Calculated properties

With r2SCAN with spin–orbit coupling, we obtain for holes in monoclinic Na6Ge2S7 (space group C2/c) (remark: The holes are so heavy that they may hop rather than move in bands, which the calculation assumes) a Seebeck coefficient (1e+21 cm⁻³ doping, 300 K) of 132 μV/K.